Simulation summary

At the r2SCAN molecular dynamics level, the recoil ejection of Cl from the surface of monoclinic HfO$_2$($\bar{1}$11) with a hydroxylated surface of 2.3 μ1-OH and 2.3 bridging OH per nm², onto which 0.8 HCl per nm² were added (outermost Cl atom with 1 Cl-Hf bond to the surface, 6.114 eV recoil along the outward surface normal, 1.31 nm² cell, 0 K, single trajectory) shows a kinetic energy of Cl along the surface normal at t = 10.3 fs of 5.42 eV, a kinetic energy of Cl along the surface normal at t = 19.3 fs of 4.65 eV, a kinetic energy of Cl along the surface normal at t = 29.8 fs of 3.97 eV, a kinetic energy of Cl along the surface normal at t = 40.3 fs of 3.48 eV and a kinetic energy of Cl along the surface normal at t = 52.3 fs of 3.07 eV.